According to r2SCAN meta-GGA, AuGa6La [P4/mmm] ((001) plane strained biaxially by -1.5%) has a mean atomic volume of 19.3 Å^3/atom.
According to B3LYP, C4GeN4O4 [P2_1/c] has a calculated energy gap of 6.89 eV.